Calculated properties

According to r²SCAN, Ca2Lu3Zn2N5 [I4/mmm, #139] (anion: N) has an energy change on hydrolysis to give NH3 of -2.87 eV per H₂O.